Calculated properties

| Compound | Symmetry | System | Method | Remark | Result | experiment |
|---|---|---|---|---|---|---|
| Ge3Si3N8 | R3 | - | r2SCAN meta-GGA | - | calculated maximum gap around the Fermi energy 3.411 eV; calculated energy gap between occupied and unoccupied states 3.411 eV | - |
| SiC (carborundum) | I-4m2, no. 119 | under +0.5% of biaxial strain in the (001) plane | DFT (PBE) | - | calculated maximum gap around the Fermi energy 1.324 eV; calculated energy gap between occupied and unoccupied states 1.324 eV | unstrained SiC (6H, P63mc): band gap = 3.03 eV (0 K, indirect) |
| 2H-molybdenum(IV) telluride | P63/mmc, no. 194 | - | r2SCAN+rVV10 | - | calculated maximum gap around the Fermi energy 0.869 eV; calculated energy gap between occupied and unoccupied states 0.869 eV | band gap = 1.0 eV (indirect, bulk) |
| ordered CdS0.5Se0.5 | R3m, no. 160 | P_Se (site 2 of 2), 12.5% P | HSE06 hybrid DFT | doubtful | calculated maximum gap around the Fermi energy 1.295 eV | - |